triclinic AlBr2NiTe2 [P-1, #2] by r²SCAN+D3(BJ) (remark: doubtful: it includes the strain energy of another functional's geometry) -> energy of mixing from NiTeBr and AlTeBr in the C2/m structure 26.77 meV/atom